Simulation summary

a-La2Si2O7, Al incorporated on the Si site (Al_Si); HSE06 (remark: this method missed its lab check; a learned potential made the glass; only 2 of 6 sites gave a value); 1σ site-to-site variation in the vertical trap level above EV, charge state change 0 to -1: 0.06 eV
a-LaAlO3, Zr incorporated on the Al site (Zr_Al); HSE06 (remark: this method missed its lab check; a learned potential made the glass); 1σ site-to-site variation in the vertical trap level above EV, charge state change 0 to +1: 0.36 eV; 1σ site-to-site variation in the vertical trap level above EV, charge state change -1 to 0: 0.17 eV
a-Al2O3, In incorporated on the Al site (In_Al); HSE06 (remark: this method missed its lab check; a learned potential made the glass); 1σ site-to-site variation in the vertical trap level above EV, charge state change -1 to 0: 0.56 eV; 1σ site-to-site variation in the vertical trap level above EV, charge state change -2 to -1: 0.67 eV
a-AlN, Zr incorporated on the Al site (Zr_Al); HSE06 (remark: this method missed its lab check in oxides; a learned potential made the glass; only 3 of 6 sites gave a value); 1σ site-to-site variation in the vertical trap level above EV, charge state change -1 to 0: 0.93 eV